Formula; Space group; observed; Theory; Calculated lowest direct band-gap energy E_dir [eV]
barium sulfide (BaS); R3m; BaS (NaCl type, Fm-3m): smallest direct gap = 3.94 eV (single crystal, 2 K, direct gap at X point); GW (G₀W₀@r2SCAN); 4.051